First-principles data

Compound & Symmetry & System & Method & Remark & Result \\
\hline
KCoTe2 & R3m & - & PET-OMat-S (machine-learned potential) & - & bulk modulus K 37 GPa \\
AlBN2 & P-4m2 & +1% biaxial strain in the (001) plane & rSCAN & - & cell volume per atom 8.1 Å³/atom \\
rhombohedral TlAsSe2 & R3m, no. 160 & - & DFT-LDA & - & E_f -0.22 eV per atom \\
trigonal silver thallium gallium oxide Ag2TlGaO4 & P-3m1, no. 164 & - & HSE06 hybrid DFT & doubtful & computed energy gap 0.83 eV \\
orthorhombic ScRhAgAu intermetallic & Pmmm, no. 47 & - & PET-MAD-S 1.6 (machine-learned potential) & - & cell volume per atom 16.6 Å³/atom \\
Fe2Co & Cmmm & - & MACE-MPA-0 (machine-learned potential) & - & minimum optical phonon frequency ω_min at the Γ point (imaginary modes negative) 143.8 cm^-1 \\
tetragonal VCo3Al2 intermetallic & P4/mmm, no. 123 & under uniaxial strain of -2.4% in the [001] direction & LDA (VWN) & - & electronic density of states near the Fermi level (within about 0.2 eV) 1.053 states/eV per atom; spin polarization ratio near the Fermi energy 38.57 %; largest on-site spin moment 0.432 Bohr magnetons \\
monoclinic ZrHf2Te3S2Se & Cm, no. 8 & - & optB88-vdW & - & cell volume per atom 28.3 Å³/atom \\
hexagonal scandium copper indium silicide Sc3CuIn3Si2 & P-62m, no. 189 & - & GGA-PBEsol & - & electronic density of states near the Fermi level (within about 0.2 eV) 0.584 states/eV per atom; Hill-averaged shear modulus G_H 45.61 GPa; modulus of elasticity (Hill average) 117.3 GPa; stiffness matrix element C11 145.0 GPa; stiffness matrix element C12 69.06 GPa; stiffness matrix element C13 63.30 GPa \\
LuScS2F2 & Imma & - & GGA-PBEsol & - & average electron effective mass 0.43 m_e \\
rhombohedral tantalum indium carbide Ta2InC & R3m, no. 160 & - & r2SCAN meta-GGA & - & electronic density of states near the Fermi level (within about 0.2 eV) 0.383 states/eV per atom; average band velocity magnitude at E_F 5.205 10⁵ m/s \\
rhombohedral ZnCd5SSe5 & R3, no. 146 & -1% (0001) biaxial strain & r2SCAN meta-GGA & - & minimum optical phonon frequency ω_min at the Γ point (imaginary modes negative) 35.92 cm^-1 \\
monoclinic platinum palladium selenide PtPdSe4 & P2_1/c, no. 14 & +4.5% (001) biaxial strain & rVV10 & without LO-TO splitting & top zone-centre optical mode 207 cm^-1 \\
trigonal CdSn2S2Se & P3m1, no. 156 & - & GGA-PBEsol & - & stiffness matrix element C44 30.30 GPa; Poisson's ratio from the Hill-averaged bulk and shear moduli 0.327; longitudinal wave velocity of the polycrystalline aggregate 4.094 km/s; transverse acoustic velocity v_T in polycrystalline form 2.075 km/s; Debye temperature from elastic constants 242.6 K \\
cubic magnesium cadmium telluride Mg3CdTe4 & P-43m, no. 215 & under uniaxial strain of -0.5% in the [111] direction & GGA-PBEsol & - & minimum optical phonon frequency ω_min at the Γ point (imaginary modes negative) 38.96 cm^-1; orientation-averaged phonon thermal conductivity at room temperature 5.362 W m⁻¹ K⁻¹; κ_L (⊥ c, 300 K) 5.385 W m⁻¹ K⁻¹; lattice thermal conductivity κ_L along c at room temperature 5.316 W m⁻¹ K⁻¹; average κ_L at room temperature (isotopically pure) 5.463 W m⁻¹ K⁻¹ \\
monoclinic Sc4Mn5RuSn2 intermetallic & C2/m, no. 12 & - & HISS & - & electronic density of states near the Fermi level (within about 0.4 eV) 0.422 states/eV per atom; spin polarization ratio near the Fermi energy -29.31 %; largest on-site spin moment 4.225 Bohr magnetons \\